DFT results

PBE+D3(BJ) predicts that ordered Al1.5Ga0.5O3 (Cm) (-1.5% (010) biaxial strain) has an electron effective mass of 0.37 m₀.
DFT (PBEsol) gives 14H-SiC (P3m1) (+1.6% uniaxial strain along [1-100]) an electron effective mass of 0.44 m₀. Experiment gives unstrained SiC (alpha, wurtzite, P63mc) an electron mass of 0.6 m_e (300 K).
GLLB-SC gives monoclinic LiBO2 (under an applied pressure of 6 GPa) (remark: doubtful) an electron effective mass of 1.90 m₀.
AM05 predicts that RbZn2BO3H2 (R32) has an electron effective mass of 0.64 m₀.
DFT (PBE) predicts that ordered Hf0.5Ti0.5O2 (Cm) (+3% (010) biaxial strain) (remark: doubtful) has an electron effective mass of 3.58 m₀.
DFT (PBE) predicts that ordered ScTa0.5Nb0.5O4 (C2) (using the Y2TaNbO8 cell parameters) has an electron effective mass of 1.77 m₀.
DFT-LDA gives Mg6O5S (P2/m) an electron effective mass of 0.31 m₀.
PW91 gives CuAu-ordered Ga0.5Al0.5N (P-4m2) an electron effective mass of 0.25 m₀.
rSCAN gives ordered Ga0.75Al0.25P (Amm2) (under an applied pressure of 3 GPa) (remark: doubtful) an electron effective mass of 0.49 m₀.
DFT (PBEsol) predicts that Cu2GaAlSe4 (I-4) (-1.5% uniaxial strain along [100]) has an electron effective mass of 0.07 m₀.
PBEsol+D3 gives Zn4S3O (Cm) (-1.2% biaxial strain in the (010) plane) an electron effective mass of 0.19 m₀.
DFT (PBEsol) predicts that HfSiC2 (P3m1) (+1% uniaxial deformation along [0001]) has an electron effective mass of 0.35 m₀.
r2SCAN+D3(BJ) predicts that ordered MoSe1.25S0.75 (Cm) (-1% uniaxial deformation along [010]) (remark: doubtful) has an electron effective mass of 0.63 m₀.
DFT (PBEsol) gives Y2GeSiO7 (Cm) (uniaxial ε_[001] = +2%, ε⊥ = 0) an electron effective mass of 0.47 m₀.
PBE+D3(BJ) predicts that AgCuAl2Se4 (I-4) has an electron effective mass of 0.12 m₀.
DFT (PBEsol) gives BiSbTe3 (Cc) (remark: doubtful: the gap is so narrow that the bands may be inverted) an electron effective mass of 0.31 m₀.